crystal  space group  case  method  remark  result
rhombohedral perovskite LaCrO3  -  point defect Pb_{La}, sublattice concentration 1/8  DFT-r2SCAN  doubtful  net spin moment of the cell 0.000 μB; largest spin moment on one atom 2.667 μB
lithium niobite (LiNbO$_{2}$)  -  $\mathrm{Na_{Nb}}$ defect, 1/8 substitution  DFT-PBEsol  doubtful: the moment doesn't fit the electron count, so bands are partly filled on this k-mesh  net spin moment of the cell 1.875 μB; largest spin moment on one atom 0.278 μB
tetragonal Zr$_{3}$GeO$_{8}$  I$\bar{4}$2m, #121  $\mathrm{Re_{Zr}}$ defect (4-fold site), doped with 16.7% rhenium  r2SCAN+D3(BJ)-ATM  -  net spin moment of the cell 3 μB
MgSiO$_{3}$ ilmenite  -  $\mathrm{Nb_{Si}}$ defect, 1/8 substitution  mBEEF  -  net spin moment of the cell 0.999 μB; largest spin moment on one atom 0.762 μB
orthorhombic AlBN$_{2}$  C222, #21  $\mathrm{O_{N}}$ defect (next to 4 B), +3% equibiaxial strain in (110) ∥ cubic {100}, replacing 1 in every 16  DFT-HSE06  doubtful  net spin moment of the cell 0.000 μB; largest spin moment on one atom 0.000 μB
SrHgO2  R-3m  In substituting for Hg, 1 in 7  MS1  -  net spin moment of the cell 0.999 μB; largest spin moment on one atom 0.201 μB
trigonal Zr$_{2}$TiVS$_{8}$  P$\bar{3}$m1, #164  $\mathrm{Se_{S}}$ defect (site 1 of 4), 1/24 substitution  rev-vdW-DF2  -  net spin moment of the cell 3.059 μB; largest spin moment on one atom 1.111 μB
hexagonal Ta$_{2}$RuFe$_{3}$  P6$_{3}$/mmc, #194  $\mathrm{Ta_{Ru}}^{0}$ defect, 36 atoms per supercell  r2SCAN+rVV10  doubtful  net spin moment of the cell 41.27 μB
tetragonal Bi$_{2}$MoO$_{6}$  P4$_{2}$/mnm, #136  $\mathrm{Sn_{Bi}}$ defect, doped with 12.5% tin  DFT-r2SCAN  doubtful: the moment doesn't fit the electron count, so bands are partly filled on this k-mesh  net spin moment of the cell 0.778 μB; largest spin moment on one atom 0.277 μB
Ba3Sb2P  P-62m  neutral P vacancy, 36-atom cell  MVS  doubtful: the moment doesn't fit the electron count, so bands are partly filled on this k-mesh  net spin moment of the cell 0.750 μB; largest spin moment on one atom 0.018 μB
monoclinic ZrMo$_{2}$O$_{8}$  C2/c, #15  $\mathrm{Ta_{Zr}}$ defect, 1/4 substitution  EV93  -  net spin moment of the cell 0.998 μB; largest spin moment on one atom 0.317 μB
orthorhombic Li$_{4}$Mn$_{2}$Br$_{7}$Cl  Imm2, #44  large pair separation  PBEsol+U  -  net spin moment of the cell 20 μB; largest spin moment on one atom 4.611 μB
Te4O9  R-3  I substituting for Te (6-fold site), 1 in 8  DFT (LDA)  doubtful  net spin moment of the cell 0.462 μB; largest spin moment on one atom 0.058 μB
monoclinic Ba$_{2}$HfTe$_{4}$  P2$_{1}$/m, #11  $\mathrm{V_{Hf}}^{0}$ defect, 28 atoms per supercell  DFT (LDA)  doubtful: the moment doesn't fit the electron count, so bands are partly filled on this k-mesh  net spin moment of the cell 0.867 μB; largest spin moment on one atom 0.180 μB
monoclinic HfS$_{3}$  P2$_{1}$/m, #11  $\mathrm{La_{Hf}}$ defect, 1/8 substitution  vdW-DF-cx  -  net spin moment of the cell 0.998 μB; largest spin moment on one atom 0.100 μB
Pb3SSeTe  P3m1  point defect Bi_Se (site 2 of 2), sublattice concentration 1/6  DFT-PBEsol  doubtful  net spin moment of the cell 0.194 μB; largest spin moment on one atom 0.046 μB
thortveitite (Sc2Si2O7)  C2/m  Nb substituting for Si, 1 in 8  vdW-DF  -  net spin moment of the cell 1 μB; largest spin moment on one atom 0.596 μB
trigonal Ga$_{2}$Al$_{4}$AsSb$_{5}$  P3m1, #156  $\mathrm{V_{Al}}^{0}$ defect (site 2 of 4), 36 atoms per supercell  r2SCANh  doubtful: a hybrid seldom loses a moment, so this one has probably kept a false state from its start  net spin moment of the cell 0.000 μB; largest spin moment on one atom 0.001 μB
Rb2AsP2  Fmmm  Pb substituting for As, 1 in 6  DFT-r2SCAN  doubtful: the moment doesn't fit the electron count, so bands are partly filled on this k-mesh  net spin moment of the cell 0.703 μB; largest spin moment on one atom 0.109 μB
orthorhombic LaTaO$_{4}$  -  $\mathrm{Cd_{Ta}}$ defect, 1/4 substitution  r2SCAN+D3(BJ)  -  net spin moment of the cell 3 μB; largest spin moment on one atom 0.775 μB
monoclinic Sc$_{2}$In$_{3}$AlN$_{6}$  Cm, #8  $\mathrm{N_{i}}^{0}$ defect, 24 atoms per supercell  DFT-PBEsol  doubtful: the moment doesn't fit the electron count, so bands are partly filled on this k-mesh  net spin moment of the cell 0.875 μB; largest spin moment on one atom 0.204 μB
monoclinic SrNb$_{2}$V$_{2}$O$_{11}$  Cm, #8  $\mathrm{Hf_{V}}$ defect (site 1 of 2), 1/4 substitution  DFT-r2SCAN  -  net spin moment of the cell 1 μB
monoclinic CoC$_{14}$N$_{2}$H$_{18}$O$_{5}$  Pm, #6  $\mathrm{P_{O}}$ defect (site 1 of 5), 1/5 substitution  HLE17  -  net spin moment of the cell 4.001 μB; largest spin moment on one atom 2.564 μB
beta1-Cu$_{3}$Al  Fm$\bar{3}$m, #225  substitutional vanadium on the aluminum site, 1/8 substitution  DFT-PBEsol  doubtful  net spin moment of the cell 2.842 μB
rhombohedral La$_{2}$CoNiO$_{6}$  R$\bar{3}$, #148  $\mathrm{Mn_{Ni}}$ defect, 1/4 substitution  DFT-r2SCAN  -  net spin moment of the cell 13.06 μB; largest spin moment on one atom 2.949 μB
CmPd3  Pm-3m  neutral Pd vacancy, 32-atom cell  DFT-r2SCAN  -  net spin moment of the cell 0.000 μB; largest spin moment on one atom 6.763 μB
wolframite-type InVO4  P2/c  Re substituting for In, 1 in 4  DFT-r2SCAN  -  net spin moment of the cell 4 μB
AgP$_{2}$VS$_{6}$  -  $\mathrm{P_{S}}^{0}$ defect (site 2 of 3) in a sheet, 20 atoms per supercell  DFT-HSE06  not the ground state  net spin moment of the cell 3 μB; largest spin moment on one atom 1.891 μB
monoclinic BeV$_{2}$O$_{6}$  C2, #5  $\mathrm{N_{O}}$ defect (site 3 of 3), doped with 4.17% nitrogen  DFT-PBEsol  -  net spin moment of the cell 1 μB; largest spin moment on one atom 0.556 μB
tetragonal TiPtO$_{4}$  I4$_{1}$md, #109  $\mathrm{N_{O}}$ defect (next to 2 Pt and 1 Ti), 1/24 substitution  DFT-r2SCAN  -  net spin moment of the cell 1 μB; largest spin moment on one atom 0.632 μB
Mg2HfSnO6  R3  V substituting for Hf, 1 in 4  r2SCAN-L  -  net spin moment of the cell 1 μB; largest spin moment on one atom 0.977 μB
kieserite-type H$_{2}$MnSeO$_{5}$  -  $\mathrm{Mn_{Se}}^{0}$ defect, 36 atoms per supercell  PBEsol+U  not the ground state  net spin moment of the cell 21 μB; largest spin moment on one atom 3.583 μB